First-principles data

rhombohedral ordered GaAs₀.₅Sb₀.₅ [R3m, rhombohedral], with the lattice vectors of In₂AsSb
functional: PBEsol
⟨d_NN⟩: 2.668 Å
avg. NN distance at the Ga site (4 neighbors): 2.733 Å